DFT results

Ti impurity at the Σ7 (213̄0)[0001] symmetric tilt grain boundary in hexagonal close-packed Ru, substituting for Ru 2.7 Å from the boundary plane, one solute atom per 0.61 nm²
functional: r²SCAN
remark: this method missed its lab check
solute binding energy relative to a substitutional site in bulk Ru, negative if bound: -0.54 eV